Simulation summary

r²SCAN-D4/SMD//B3LYP-D4 run on Ge–Ge bond cleavage by water in the Ge cluster model Ge(GeH₃)(OH)₂-GeH₃ in the aqueous phase, no further explicit waters, etchant at 1 mol/L, direct path with no adduct (remark: this method missed its lab check; ωB97M-V's barriers for Ge and SiGe are far above those from measured etch rates) finished: Δ‡G at 25 °C (greatest increase from the reactants or any preceding local minimum) = 157.4 kJ/mol, log10 of the per-bond transition state theory rate in s⁻¹ at 25 °C in pure H2O = -14.8
RPBE run on Ti at the Al site in the (111)-oriented Al₃Sc/TiN coincidence-lattice interface with N-terminated TiN, 1 solute per 0.87 nm², 1:4 surface unit cell match, twist angle 0°, TiN strain -3.4% and -3.4% (remark: the same calculation in r2SCAN missed its lab check; an idealized interface, with no sites tried inside the TiN; the conductor would break within itself first) finished: ΔW_sep per solute atom (Rice-Wang), solute on the Al₃Sc fracture surface, negative for embrittlement = 1.66 eV
r²SCAN + Landauer transport run on grain-boundary Sc in bcc Mo (Σ5 (001) twist), substitutional solute on the Mo site, 1.01 atoms nm⁻² (remark: this method missed its lab check on pure metals' clean boundaries; may not be converged) finished: change in specific resistance relative to the clean grain boundary = 0.030 fΩ m², resistance-area product = 1.14 fΩ m², electron reflection coefficient R (mean) = 58.5 %, area-normalised Landauer conductance, G/A = 0.5125 ×10¹⁵ S/m²
r2SCAN run on rutile tin dioxide (P4₂/mnm), oxygen-site nitrogen neighboring tin-site tantalum, most stable configuration of each charge state (remark: not checked against measurements) finished: minimum principal component of the elastic dipole tensor for q = 0 (positive = expansive) = -1.9 eV, second-largest principal component of the elastic dipole tensor for charge state 0 (positive if the defect expands the lattice) = -0.9 eV, highest principal component of the elastic dipole tensor, P_max (charge state 0, positive for expansion of the host) = 1.9 eV
DD-PBE0 on HSE06 geometries run on Si (silicon), substitutional carbon dopant neighboring a substitutional indium dopant, charge 0, spin 1/2, about Cs symmetry, nucleus: Si with 4 Si at 2.36 Å, 3.78 Å from the atom with the most spin, mean of 2 alike, the lower in isotropic coupling's size of 2 such (remark: the cell is far too small for this state) finished: net unpaired spin inside the atomic Voronoi polyhedron = 0.012 electrons
r²SCAN with a full core hole run on amorphous ternary oxide containing indium and zinc in a mole ratio of 2 to 1, O atom (neighbours In at 2.07 Å (which has 5 O), In at 2.13 Å (5 O), In at 2.15 Å (6 O)), defect-free, melt-quenched sample 3, broadened by 1 eV, energy scale aligned to the experimental peak of ZnO (remark: not checked against measurements; a learned potential made the glass) finished: absolute height of the 1st of 3 peaks in the oxygen K-edge absorption spectrum = 1.21 Mb, X-ray absorption cross-section σ at the 2nd of 3 O K-edge peaks = 0.86 Mb, O K-edge absorption cross section at the 3rd of 3 peaks = 0.49 Mb
PBEsol run on bare W(110), band of the C-C stretch of CH bonded to two C and Ru (mixed with the bend of CH bonded to two C and Ru; the higher in wavenumber of 2 such; 2 modes per cell) at the reacting site after the step RuCp2 → Ru(C5H5)* + C5H5*, 1.1 nm² cell (remark: not checked against measurements; the product may have lower forms) finished: IR band intensity per simulation cell (electric field along the surface normal) = 0.3 km/mol
PBEsol ΔSCF on r²SCAN geometries run on Ge (germanium), substitutional silicon dopant neighboring a lithium interstitial defect, at the measured lattice, charge +1, atom: Si with 4 Ge at 2.41 to 2.45 Å and 1 Li at 2.86 Å, part of the defect (remark: such values missed their lab check; one k-point can split like atoms by about 0.3 eV; the frozen core may make Si's shifts 10 to 20% too large) finished: Si 2p core-level binding energy shift relative to substitutional Si on the Ge site in charge state 0 = 0.27 eV
r²SCAN + T-matrix and Boltzmann transport run on beta-Ga2O3 (C2/m), interstitial Si, charge +4, no free-carrier scattering, 1e20 defects/cm³, averaged over directions (remark: this method missed its lab check on dopants that give free carriers; the defect's scattering is probably a little low; rough, as a distortion around the defect is nearly unstable) finished: LTC at room temperature with a 20 nm boundary MFP = 4.06 W/mK, LTC at room temperature with a 100 nm boundary MFP = 5.50 W/mK, LTC at room temperature with a 1000 nm boundary MFP = 7.43 W/mK
r2SCAN run on amorphous ternary oxide containing gallium and zinc in a mole ratio of 1 to 2, H atom (neighbours Zn at 1.67 Å (which has 3 O), Zn at 1.68 Å (3 O); nearest O at 2.59 and 2.68 Å) at an O vacancy with one H 2.1 Å away (charge 0; as H on metal; the missing O was bonded to 1 Ga and 3 Zn; the metals nearest to the vacant site are Ga at 1.7 Å, Zn at 2.1 Å, Zn at 2.4 Å, Zn at 2.4 Å and Zn at 3.3 Å) (remark: a learned potential made the glass; it may ionize in a larger cell; this form is never the stable one in HSE06) finished: local s spin magnetization inside the PAW sphere = 0.005 electrons
r²SCAN ΔSCF on r²SCAN+rVV10 geometries run on (101) surface of α-cristobalite SiO₂ with a single-silanol density of 4.9 nm⁻², Cl atom (in ClH3NSi; bonded to Si) of the adsorbed product of the step O-SiHCl2* + NH3 → O-SiHCl(NH2)* + HCl (earlier: SiHCl3 binds at O-H and loses Cl as HCl), surface coverage 0.61 nm⁻² (remark: its lab check passed, but had no case like this; the product may have lower forms) finished: Cl 2p3/2 binding energy (referenced to the vacuum level of the adsorbate-free surface, calibrated to one measured line) = 206.00 eV
PBEsol on HSE06 geometries run on HfO₂/SiO₂/Si₀.₅Ge₀.₅(001) (channel strained to Si), Si dangling bond (backed by two Si and one Ge) (charge 0; spin moment 1 μB; 0.6 Å into the Si0.5Ge0.5 from the Si0.5Ge0.5/SiO2 interface at the channel's upper face; nearest its centre are Si at 0.0 Å, Si at 2.4 Å and Ge at 2.4 Å) in a stack (remark: atoms' shifts narrowly missed their lab check; one small model of the interface; the alloy is an ordered stand-in) finished: initial-state Si 2p XPS shift produced by the defect at a single atomic site 0.0 Å from its center = 0.06 eV, mean initial-state Si 2p core-level shift (CLS) in binding energy due to the defect for 2 atoms at 2.4 Å from its centre = -0.01 eV, initial-state Ge 2p XPS shift produced by the defect at a single atomic site 2.4 Å from its center = 0.02 eV, initial-state Ge 2p XPS shift produced by the defect at a single atomic site 3.4 Å from its center = 0.02 eV, initial-state O 1s XPS shift produced by the defect at a single atomic site 3.4 Å from its center = -0.03 eV, initial-state Si 2p XPS shift produced by the defect at a single atomic site 3.6 Å from its center = 0.00 eV